neutral loss of PF3 on electron ionization of gaseous Ni(CO)3(PF3) (products: Ni(CO)3⁺ + PF3 + 2 e⁻) was studied in r2SCAN-D4//ωB97X-D3(BJ) (remark: not checked against measurements; the double hybrid and the other functionals disagree), where its thermochemical onset at 0 K equals 9.98 eV.
Within CCSD(T)//ωB97X-D3(BJ), the gas-phase dissociative ionization e⁻ + AlHI2 → AlHI⁺ + I + 2 e⁻ (remark: not checked against measurements) is found to have a thermochemical onset at 0 K of 10.55 eV.
Within CCSD(T)//ωB97X-D3(BJ), the electron-induced dipolar dissociation of gaseous CuCl(N2) into Cl⁻ and Cu(N2)⁺ (remark: not checked against measurements) is found to have a thermochemical onset at 0 K of 8.04 eV.
Within PBE0-D3(BJ)//ωB97X-D3(BJ), the gas-phase dissociative electron attachment e⁻ + Hf(MeCp) → Hf + MeCp⁻ (remark: not checked against measurements; an atom's spin-orbit lowering may be too small) is found to have a thermochemical onset at 0 K of 2.67 eV.
Within PBE0-D3(BJ)//ωB97X-D3(BJ), the gas-phase dissociative ionization e⁻ + VO(OiPr)2 → V(OiPr)2⁺ + O + 2 e⁻ (remark: not checked against measurements) is found to have a thermochemical onset at 0 K of 12.60 eV.
the gas-phase dissociative ionization e⁻ + AsHMe2 → AsHMe⁺ + CH3 + 2 e⁻ was studied in B2GP-PLYP-D3(BJ)//ωB97X-D3(BJ) (remark: not checked against measurements), where its thermochemical onset at 0 K equals 11.12 eV.
the gas-phase dissociative ionization e⁻ + GaMe2(O2CH) → GaMe(O2CH)⁺ + CH3 + 2 e⁻ was studied in CCSD(T)//ωB97X-D3(BJ) (remark: not checked against measurements), where its thermochemical onset at 0 K equals 10.06 eV.
the gas-phase dissociative ionization e⁻ + BMe(NEt2) → BMe + NEt2⁺ (rearranged) + 2 e⁻ was studied in CCSD(T)//ωB97X-D3(BJ) (remark: not checked against measurements), where its thermochemical onset at 0 K equals 9.14 eV.
Within ωB97M-V//ωB97X-D3(BJ), dissociative ionization of gaseous SnClI3 into SnClI2 + I⁺ + 2 e⁻ by electron impact (remark: not checked against measurements) is found to have a thermochemical onset at 0 K of 12.56 eV.
the gas-phase dissociative electron attachment e⁻ + MoF2Cl → MoF2 + Cl⁻ was studied in CCSD(T)//ωB97X-D3(BJ) (remark: not checked against measurements), where its thermochemical onset at 0 K equals 0.59 eV.
Within B2GP-PLYP-D3(BJ)//ωB97X-D3(BJ), the gas-phase dissociative electron attachment e⁻ + GaMe(OiPr) → GaMe + OiPr⁻ (remark: not checked against measurements) is found to have a thermochemical onset at 0 K of 0.69 eV.
the electron-induced dipolar dissociation of gaseous TaOF2 into F⁻ and TaOF⁺ was studied in r2SCAN-D4//ωB97X-D3(BJ) (remark: not checked against measurements), where its thermochemical onset at 0 K equals 11.61 eV.
the gas-phase ion-pair formation e⁻ + BH2(OtBu) → BH2⁻ + OtBu⁺ (rearranged) + e⁻ was studied in PBE0-D3(BJ)//ωB97X-D3(BJ) (remark: not checked against measurements; a ground state's spin is unsure), where its thermochemical onset at 0 K equals 11.34 eV.
Within ωB97M-V//ωB97X-D3(BJ), the gas-phase dissociative electron attachment e⁻ + GaH(NMe3) → Ga(NMe3) + H⁻ (remark: not checked against measurements) is found to have a thermochemical onset at 0 K of 2.16 eV.
Within r2SCAN-D4//ωB97X-D3(BJ), the gas-phase ion-pair formation e⁻ + CClI2 → CI2⁺ + Cl⁻ + e⁻ (remark: not checked against measurements) is found to have a thermochemical onset at 0 K of 7.59 eV.
Within CCSD(T)//ωB97X-D3(BJ), the gas-phase dissociative electron attachment e⁻ + TiEtCl → TiCl + C2H5⁻ (remark: not checked against measurements) is found to have a thermochemical onset at 0 K of 2.93 eV.
the gas-phase ion-pair formation e⁻ + BH2(NEtMe) → BH2⁻ + NEtMe⁺ (rearranged) + e⁻ was studied in CCSD(T)//ωB97X-D3(BJ) (remark: not checked against measurements; a ground state's spin is unsure), where its thermochemical onset at 0 K equals 10.60 eV.
Within PBE0-D3(BJ)//ωB97X-D3(BJ), the gas-phase dissociative ionization e⁻ + Ru(C4H6) → Ru + 1,3-C4H6⁺ + 2 e⁻ (ligand: butadiene) (remark: not checked against measurements; an atom's spin-orbit lowering may be too small) is found to have a thermochemical onset at 0 K of 10.94 eV.
electron-impact dissociative attachment of GeF3Br gas forming GeF3 and Br⁻ was studied in B2GP-PLYP-D3(BJ)//ωB97X-D3(BJ) (remark: not checked against measurements), where its thermochemical onset at 0 K equals 0.16 eV.
Within ωB97M-V//ωB97X-D3(BJ), the gas-phase ion-pair formation e⁻ + MgCl(OEt) → Mg(OEt)⁺ + Cl⁻ + e⁻ (remark: not checked against measurements) is found to have a thermochemical onset at 0 K of 8.48 eV.
Within B2GP-PLYP-D3(BJ)//ωB97X-D3(BJ), the electron-induced dipolar dissociation of gaseous GaH2(OH2) into H⁻ and GaH(OH2)⁺ (remark: not checked against measurements) is found to have a thermochemical onset at 0 K of 8.51 eV.
Within CCSD(T)//ωB97X-D3(BJ), the gas-phase ion-pair formation e⁻ + WF5Cl → WF5⁺ + Cl⁻ + e⁻ (remark: not checked against measurements; some of this molecule's thresholds have a large triples correction) is found to have a thermochemical onset at 0 K of 8.79 eV.
the gas-phase dissociative ionization e⁻ + SiH(NHtBu) → Si(NHtBu)⁺ + H + 2 e⁻ was studied in PBE0-D3(BJ)//ωB97X-D3(BJ) (remark: not checked against measurements), where its thermochemical onset at 0 K equals 9.36 eV.
Within PBE0-D3(BJ)//ωB97X-D3(BJ), the gas-phase dissociative electron attachment e⁻ + SiCl2(NEt2) → SiCl(NEt2) + Cl⁻ (remark: not checked against measurements) is found to have a thermochemical onset at 0 K of -0.67 eV.